First-principles data

ordered In0.5GaAl0.5Se3 [#146] by DFT-PBEsol → calculated density 5.685 g cm⁻³, average nearest-neighbor distance 2.545 Å, a-axis length 6.572 Å, c-axis length 17.69 Å, average Se-site bond length (4 nearest neighbors) 2.630 Å
SnTaS2Se2 [#156] by PBE+D3(BJ) → DOS within ~0.2 eV of E_F 0.467 states/eV per atom
TaTiN2 [#187] by DFT-PBEsol → DOS within ~0.2 eV of E_F 0.427 states/eV per atom, avg. Fermi velocity v_F 3.963 10⁵ m/s
Ti3NbO8 [#10], +1% biaxial strain in the (010) plane by GFN1-xTB (tight binding) → cell volume per atom 9.6 Å³ per atom
bütschliite CaK2C2O6, -1.5% biaxial strain in the (0001) plane, other dimensions held by HSE06@PBE → calculated energy band gap 6.27 eV
ordered Hf0.5Zr0.5VO4 [#21], on the lattice of HfZrSi2O8 by DFT-PBEsol → net magnetic moment μ 0.16 Bohr magnetons per atom
CsKWF6 [P4/nmm] by DFT-PBEsol (remark: doubtful) → DOS within ~0.4 eV of E_F 0.843 states/eV per atom
AlIn2P2As [#156] by DFT (r2SCAN) → calculated energy band gap 0.93 eV